## SiO2/4H-SiC (polar faces), added C atom (bonded to 1 C at 1.36 Å and 2 Si at 1.78 Å; 6.1 Å into the 4H-SiC from the interface at the C face (000-1) of 4H-SiC) at interstitial C (charge 0; spin moment 2 μB; 6.1 Å into the 4H-SiC from the interface at the C face (000-1) of 4H-SiC) in a stack
hybrid DFT (HSE06) results
remark: one small model of the interface
q_IAO(C) in the ground state: -0.64 e